We ran DFT (r2SCAN) on lutetium-doped HfO2 in the polar Pca2_1 phase, Lu on 6.25% of cation sites with compensating V_O on 1.56% of O sites ((001) film at 0% biaxial strain, one quasi-random Hf30Lu2O63 cell, uniform polarization reversal through the tetragonal structure) (remark: the same calculation in r2SCAN+rVV10 missed its lab check; real films switch at far lower fields) and found that its intrinsic switching field from the maximum slope of the energy path, forward is 15.0 MV/cm and its backward intrinsic coercive field (maximum-slope estimate from the switching path) is 13.8 MV/cm.
When the reaction Ge-Ge + H2S → Ge-SH + H-Ge of one molecule with one Ge-Ge bond in a-GeSe (at one 2.72 Å bond picked as typical, with the attacked Ge bonded to 2 Se and 1 Ge, and the leaving Ge to 2 Se and 2 Ge at angles of 114°, 115° and 127° to the bond) is calculated with rev-vdW-DF2 on r²SCAN+rVV10 geometries (remark: barely checked against measurements; a learned potential made the glass; other bonds change too; probably about 0.2 eV too low, to judge by coupled cluster on molecules), the barrier height from the molecule's lowest-energy configuration adjacent to the bond is 0.27 eV.
When a nitrogen interstitial defect (N_i) in monoclinic ZrO2 (P21/c, No. 14) (net spin 1 μB at charge +2 and 0 μB at charge +1) is calculated with DD-r²SCAN (remark: other motions may carry the capture; such barriers missed their lab check, and real ones can be far lower), the Marcus-theory energy barrier to electron capture, initial charge +2 is 0.29 eV.
We ran DFT (r2SCAN) on Ga-site Au at the 30° As-core Shockley partial in cubic GaAs (F-43m, No. 216) (Burgers vector 1/6⟨112⟩, line along ⟨110⟩, glide plane (111), core structure: glide set, with its core atoms paired along the line, one defect per 16.0 Å of line) (remark: not checked against measurements) and found that its +1/0 charge-state transition energy in the bulk crystal, away from the dislocation, referenced to the bulk valence band edge is 0.02 eV, its 0/-1 charge-state transition energy in the bulk crystal, away from the dislocation, referenced to the bulk valence band edge is 0.27 eV and its -1/-2 charge-state transition energy in the bulk crystal, away from the dislocation, referenced to the bulk valence band edge is 0.57 eV.
We ran harmonic transition-state theory on r²SCAN+rVV10//rev-vdW-DF2 on the reaction H2* → 2 H* on Al/Sc-terminated Al3Sc(111) precovered with 16.4 Al per nm² (1.16 nm² cell) (remark: the same calculation in rev-vdW-DF2 missed its lab check on clean surfaces' barriers; the surface itself rearranges) and found that its base-10 logarithm of the per-site reverse rate constant in s⁻¹ at 300 °C and unit coverages is 3.4.
When the reaction Zr* + 4 F* + 3 Si(CH3)3(OCH3)(g) → Zr vacancy + ZrF(OCH3)3(g) + 3 SiF(CH3)3(g) at a top Zr atom (originally bonded to 6 F; already out on the surface, 6.4 Å from its lattice site) on fluorinated (-111)-oriented slab of monoclinic ZrO2 with 18.0 × 10¹⁴ fluorine atoms per cm² (in a rebuilt form of the surface, 1.33 nm² cell) is calculated with r²SCAN+rVV10 (remark: this method missed its lab check on which materials etch; the surface has many rebuilt forms, and lower ones may exist; the surface is metastable, as it has a lower form), the overall reaction energy, normalized per atom removed is 2.25 eV.
We ran LC-ωPBE-D3(BJ)/SMD//B3LYP-D4 on the reaction of aqueous OH⁻ and N(CH3)4⁺ with SiH2(SiH3)-H that breaks its Si-H bond (a cluster representing silicon) (3 further explicit waters, etchant at 1 mol/L, its parts already together, associative path) (remark: this method missed its lab check) and found that its largest free energy barrier at 25 °C measured from the reactants or any preceding minimum is 65.3 kJ mol⁻¹ and its log10 of the Eyring rate constant per bond (s⁻¹) at 25 °C and 1 M preassociated etchant is 1.4.
We ran DFT (r2SCAN) on an O atom (bonded to 3 Ga; 2.82 Å from the defect) at an O vacancy (charge +2; the missing O was bonded to 1 In and 3 Ga; nearest metals Ga at 2.1 Å, Ga at 2.2 Å, Ga at 2.3 Å, In at 2.5 Å and Ga at 3.1 Å) in amorphous mixed oxide of indium, gallium and zinc in the atomic proportions 1:4:1 (remark: not checked against measurements; a learned potential made the glass; includes a lasting rearrangement of the glass; without the cell's charged background, about 0.2 eV higher per unit of positive charge; with the core hole its sign may differ) and found that its O 1s binding energy shift without final-state effects, relative to the O average in the defect-free film is 0.46 eV and its initial-state ΔBE(O 1s) vs. the same atom without the defect is 0.12 eV.
When the etch step (*Ge)(*GeH)Ge(OH)2 + HF(g) → (*GeH)GeF(OH)2 + *GeH (HF breaking the Ge-Ge back bond; once the site has reacted with 1 H2O) on Ge(110):H (1 H per top Ge) (1.36 nm² cell) is calculated with r²SCAN+rVV10 (remark: its k-points omit Γ, so the gap may be too wide), the vacuum-referenced highest occupied eigenvalue of the slab prior to the step is -5.01 eV and the position of the slab's lowest empty level prior to reaction, with the vacuum level set to zero is -2.98 eV.
When an ordered monolayer of the carboxylic acid C13H10O2 (R-COOH → RCOO* + ½ H2, R = biphenyl-4-yl) on bare Ir(111) is calculated with optB88-vdW on rev-vdW-DF2 geometries (remark: not checked against measurements; a thicker slab probably binds a little more strongly; a small difference, which magnifies errors), the grafting energy per additional molecule between grafting densities of 3.93 and 4.49 nm⁻² (negative = favourable) is -2.0 eV and the grafting energy per additional molecule between grafting densities of 4.49 and 5.24 nm⁻² (negative = favourable) is -1.3 eV.
We ran r²SCAN ΔSCF on r²SCAN+rVV10 geometries on a Si atom (in H8NSi3; bonded to 2 H and N, and to O of the surface) of reacted trisilylamine (split into H8NSi3 (on Cu and O) and H (on Cu)) on clean Cu2O(111) slab (coverage 0.81 per nm²) (remark: not checked against measurements; another termination may be more stable; the surface is metastable, as it has a lower form; other products may be lower) and found that its Si 2p3/2 core-level shift (CLS) referenced to Si coordinated by 3 H and N in gas-phase SiH3(NSi2H6) is -0.43 eV, its initial-state part of the Si 2p3/2 binding-energy shift relative to Si bonded to 3 H and N in gas-phase SiH3(NSi2H6) is 1.09 eV and its Si 2p3/2 core-level shift, final-state (screening) term, referenced to Si bound to 3 H and N in gaseous SiH3(NSi2H6) is -1.52 eV.
When erbium-doped HfO2 in the polar Pca2_1 phase, Er on 6.25% of cation sites with compensating V_O on 1.56% of O sites ((001) film at -2% biaxial strain, one quasi-random Hf30Er2O63 cell, uniform polarization reversal with oxygen crossing the cation planes, through Pbcm) is calculated with r²SCAN+rVV10 (remark: this method missed its lab check; real films switch at far lower fields), the intrinsic switching field from the maximum slope of the energy path, forward is 21.0 MV/cm and the backward intrinsic coercive field (maximum-slope estimate from the switching path) is 21.4 MV/cm.
When diffusion of the pair of substitutional S and a vacancy on Si sites along the coincidence interface of tetragonal MoSi2(110) with Ta-terminated WC-type TaN(0001) (matched at 4:9 surface cells, rotated by 0.1°, TaN strained by 2.8% and 2.5%) is calculated with DFT (PBEsol) (remark: the same calculation in r2SCAN missed its lab check; an idealized interface), the migration barrier E_m, [-111] direction is 2.66 eV, the in-plane migration barrier perpendicular to [-111] is 2.80 eV, the lowest-direction migration energy relative to bulk is 1.54 eV and the migration barrier in the easiest direction minus the bulk's, plus the segregation energy is -0.39 eV.
When an O atom (bonded to 2 In, 1 Ga and 1 Zn; 3.47 Å from the defect) at an O vacancy (charge +2; the missing O was bonded to 3 In and 1 Zn; nearest metals In at 2.2 Å, In at 2.4 Å, Zn at 2.7 Å, In at 2.7 Å and Zn at 2.9 Å) in amorphous mixed oxide of indium, gallium and zinc in the atomic proportions 3:1:1 is calculated with LAK on r²SCAN geometries (remark: such values missed their lab check; a learned potential made the glass; the sign means little, as η is near 1), the ¹⁷O C_Q is 1.97 MHz.
We ran harmonic transition-state theory on RPBE//rev-vdW-DF2 on the reaction CH3OH* → CH3* + OH* on Ru(10-15) precovered with 1.2 dmbd per nm² (1.69 nm² cell, dmbd: 2,3-dimethylbutadiene) and found that its log10 k_fwd (s⁻¹) at 200 °C is -1.4, its log10 k_fwd (s⁻¹) at 300 °C is 1.1, its log10 k_fwd (s⁻¹) at 400 °C is 2.9, its base-10 logarithm of the per-site reverse rate constant in s⁻¹ at 300 °C and unit coverages is -11.9 and its base-10 logarithm of the reaction probability per incident gas molecule at 300 °C, if not blocked by the layer is -12.7.
When copper on the silicon site (Cu_Si) in 3C-SiC (3C polytype, charge -2, spin 1/2, about C1 symmetry, nucleus: Cu with 4 C at 2.01 to 2.04 Å, part of the defect and with the most spin) is calculated with DD-PBE0 on HSE06 geometries (remark: not checked against measurements), the nuclear quadrupole coupling constant e²qQ/h of ⁶³Cu is 40.8 MHz.
When a surface O atom (bonded to H and 2 Hf; level with the adsorbate-free surface's top heavy atom) beside reacted hexafluoroacetylacetone (enol) (split into C5HF6O2 (on Hf and O) and H (on O)) on bare monoclinic HfO2(001) (coverage 0.95 per nm²) is calculated with HSE06 ΔSCF on r²SCAN+rVV10 geometries (remark: its lab check passed, but had no case like this; the surface is metastable, as it has a lower form; other products may be lower), the BE(O 1s) relative to E_vac of the surface prior to adsorption (single-line experimental calibration) is 537.64 eV and the O 1s BE shift from the substrate signal is 1.60 eV.
When the band of the O-H stretch of hydrogen-bonded OH bonded to two Zn (one mode per cell) at the reacting site after the step O-H* + O-ZnEt* → (O)2Zn* + C2H6 (earlier: ZnEt2 binds at O-H and loses Et as C2H6) on amorphous InGaZnO4 with 6.9 OH/nm² (1.2 nm² cell) is calculated with DFT (PBEsol) (remark: not checked against measurements; one small patch, and a learned potential made the glass; the product may have lower forms), the infrared intensity per cell for polarization perpendicular to the surface is 24 km/mol.
We ran ωB97M-V/SMD//B3LYP-D4 on Ti–O bond cleavage in the titanium silicate cluster model Ti(OSiH3)2(OH)–OSiH3 by HF with H3O⁺ in aqueous solution (3 further explicit waters, etchant at 1 mol/L, its parts already together, a path on which the metal first binds the new group) (remark: this method missed its lab check; includes the metal's uptake of water; the metal may hold too few waters; forms with a further bridge, which can be much lower, were left out) and found that its electronic complexation energy (reactant complex minus separated reactants) is -100.1 kJ mol⁻¹, its electronic energy of TS1 (Ti–F bond formation and H transfer) relative to the separated reactants is -73.4 kJ mol⁻¹, its relative electronic energy of IM1 with the bond uncleaved and a new non-water group on the metal center (separated reactants as zero) is -118.3 kJ mol⁻¹, its relative electronic energy of TS2 (H transfer, separated reactants as zero) is -116.3 kJ mol⁻¹, its ΔE_elec (separated reactants → Int2, bond intact, new metal-bound group other than H2O) is -127.1 kJ mol⁻¹ and its third-step (Ti–O bond scission) transition-state electronic energy relative to the reactants at infinite separation is -84.3 kJ mol⁻¹.
When the reaction SiMe3(NMe2) → SiMe3* + NMe2* (dissociative adsorption) on Co(0001) clean surface (0.84 nm² cell) is calculated with RPBE//r²SCAN+rVV10 (remark: not checked against measurements), the E_ads before reaction (negative = bound) is 0.66 eV and the overall reaction energy, from the separated reactants to the product is 1.00 eV.
When an O atom (bonded to 3 In and 1 Zn; 3.48 Å from the defect) at two interstitial H from a split H2 (charge 0; as one H on metal and a hydroxyl; the metals nearest to either H are Zn at 1.8 Å, In at 2.0 Å, Zn at 2.5 Å, In at 2.6 Å and In at 2.6 Å) in In-Zn-O in the amorphous phase (In:Zn at. ratio 2:1) is calculated with DFT (r2SCAN) (remark: not checked against measurements; a learned potential made the glass; with the core hole its sign may differ), the O 1s binding energy shift without final-state effects, relative to the O average in the defect-free film is 0.48 eV and the initial-state ΔBE(O 1s) vs. the same atom without the defect is 0.28 eV.
We ran r²SCAN+rVV10 on Nb,N-codoped polar orthorhombic ZrO2 (Pca2₁) with Nb on 6.25% of cation sites and N on 3.12% of anion sites (stress-free, one quasi-random Zr30Nb2O62N2 cell, uniform polarization reversal with the polar and spacer layers swapping roles) (remark: the band's highest image may be no saddle; another path to the same state is lower) and found that its V‡ per cation site is 36.51 Å³ and its computed electronic band gap (at the transition state) is 3.85 eV.
When the aqueous cleavage of the Si-H bond of Si(CH3)3-H (a cluster model of hydrogen-rich SiC or SiCO) by F⁻ (3 further explicit waters, etchant at 1 mol/L, associative path) is calculated with DLPNO-CCSD(T)/CBS//B3LYP-D4 plus ωB97M-V/SMD solvation (remark: this method missed its lab check), the largest free energy barrier at 25 °C measured from the reactants or any preceding minimum is 114.7 kJ mol⁻¹ and the log10 of the Eyring rate constant per bond (s⁻¹) at 25 °C and 1 M etchant is -7.3.
When the reaction O-H* + O-Zr(NEt2)3* → (O)2Zr(NEt2)2* + HNEt2 (later ligand exchange; following O-H* + Zr(NEt2)4 → O-Zr(NEt2)3* + HNEt2; the grafted Zr is bonded to one O of the surface) on amorphous SiO2 with a surface OH density of 4.1 nm⁻² (1.45 nm² cell) is calculated with r²SCAN+rVV10 (remark: one patch of a glass that a learned potential made), the position of the slab's highest filled level on the vacuum scale prior to the reaction step is -5.22 eV, the slab ε_LUMO referenced to the vacuum level (before reaction) is -1.37 eV and the μ_z(TS) − μ_z(initial surface) per cell with z pointing out of the surface is 0.22 e Å.
When the reaction Co(CO)3(NO)* → Co(CO)3* + NO* on Al/Co-terminated CoAl(110) precovered with 2.2 CH3CH(CH2)CH3 per nm² (0.91 nm² cell) is calculated with harmonic transition-state theory on RPBE//rev-vdW-DF2 (remark: the layer rearranges into a higher form than its reference, and a lower one may exist; the barrier may be far too high, as the top wasn't joined to the reactant; no saddle, as the path falls straight to the products; may be too fast, as any rise to the separated fragments isn't counted), the base-10 logarithm of the reaction probability per incident gas molecule at 300 °C, if not blocked by the layer is -6.2.
When an O atom (bonded to 3 In at 2.04 to 2.14 Å) in In-Ga-O in the amorphous phase (In:Ga at. ratio 2:1) (defect-free, quenched sample 6) is calculated with DFT (r2SCAN) (remark: such values missed their lab check; a learned potential made the glass), the ¹⁷O C_Q is 5.94 MHz and the η (EFG) is 0.55.
We ran r²SCAN-D4//ωB97X-D3(BJ) on the gas-phase reaction Nb(OH)3F2 + H2O → Nb(OH)4F + HF (remark: the same calculation in ωB97M-V missed its lab check on transition metals' reaction enthalpies) and found that its enthalpy of reaction at 298 K is 40.5 kJ mol⁻¹.
When the gas-phase protolysis Si(CH3)3(N(CH3)2) + CH3C(O)OH → Si(CH3)2(N(CH3)2)(OC(CH3)(O)) + CH4 is calculated with ωB97X-D3(BJ), the bond length r(Si–C) (reactant 1, reacting bond) is 1.87 Å, the first-reactant Mayer bond order for the Si–C bond that undergoes reaction is 1.13, the atomic charge of Si in the first reactant from Hirshfeld population analysis is 0.41 e, the reacting H-O bond distance in reactant 2 is 0.97 Å and the H–O Mayer bond order in the second reactant (reacting bond) is 0.95.
When the band of the in-plane vibration of H bonded to three Mo (mixed with the up-and-down vibration of H bonded to three Mo; the 2nd highest in wavenumber of 3 such; one mode per cell) at the reacting site before the step SiH2* → SiH* + H* (earlier: SiH4 dissociates at its bond to H, then the fragment gives H to the face) on bare Mo(110) (1.1 nm² cell) is calculated with DFT (PBEsol) (remark: not checked against measurements), the infrared intensity per cell for polarization perpendicular to the surface is 0.0 km/mol.
When the reaction Ru(acac)2(CO)2* → Ru(acac)2(CO)* + CO* on Al-terminated RuAl(100) precovered with 14.9 Al per nm² (1.61 nm² cell, acac: acetylacetonate) is calculated with harmonic transition-state theory on RPBE//rev-vdW-DF2 (remark: the program warned about an electronic state; an adsorbed state may be short-lived; the layer is metastable; may be too fast, as any rise to the separated fragments isn't counted; the reactant is unbound in this method, so this means little), the log10 k_fwd (s⁻¹) at 200 °C is 4.1, the log10 k_fwd (s⁻¹) at 300 °C is 5.7 and the log10 k_fwd (s⁻¹) at 400 °C is 6.8.
We ran r²SCAN+rVV10 on the reaction NH3(g) → NH2* + H* (dissociative adsorption; NH2 goes to the In atom and H to the N atom) at two bonded surface atoms (bare In and bare N) on clean GaN (10-10) (1.32 nm² cell) and found that its ZPE(TS) − ZPE(adsorbed state) is -0.13 eV, its ΔZPE of the transition state relative to the separated reactants is -0.03 eV, its change in the pre-reaction adsorption energy on including ZPE is 0.10 eV and its ZPE contribution to the overall reaction energy, from the separated reactants to the product is 0.06 eV.
We ran DFT (r2SCAN) on an O atom (bonded to 4 In; 2.77 Å from the defect) (the lower in coupling of 2 such) at an O vacancy holding two H (charge +2; as one H on metal and a hydroxyl; the missing O was bonded to 3 In and 1 Ga; nearest metals In at 2.1 Å, Ga at 2.2 Å, In at 2.2 Å, In at 2.5 Å and In at 3.4 Å) in In-Ga-O in the amorphous phase (In:Ga at. ratio 3:1) (remark: such values missed their lab check; a learned potential made the glass) and found that its ¹⁷O C_Q is -1.76 MHz and its η (EFG) is 0.45.